Formula  Space group  System  Theory  Remark  Result
WTiO4(1 0 0)  I-4m2  d_slab = 7.8 Å  DFT (LDA)  doubtful  density of states within about 0.2 eV of the Fermi energy 0.129 states/eV per atom
GaAl5P2As4  Cm  -  DFT-PBE  -  calculated minimum direct band gap 1.692 eV
Sc3AlN4  Pmmm  neutral point defect V(Sc) (site 1 of 2), biaxial ε∥ = +0.75% in (100) ({110} in cubic indices), 32 atoms/cell  DFT-PBEsol  -  average displacement of first-nearest-neighbor atoms away from the defect site 0.084 angstrom; maximum host-atom displacement Δr_max 0.112 angstrom
Y2Te2S  -  neutral point defect S(Te) in a sheet, 35-atom cell, μi = μi(pure element)  DFT (LDA)  doubtful: it includes the strain energy of another functional's geometry  defect formation enthalpy ΔHf -1.35 eV